Calculations on trigonal SrVZnF6 (P312) with HSE06 hybrid DFT yield a net magnetic moment of 0.33 μB per atom.

With r²SCAN+D3(BJ), we obtain for VWO5 (P4/n) a net magnetic moment of 0.14 μB per atom.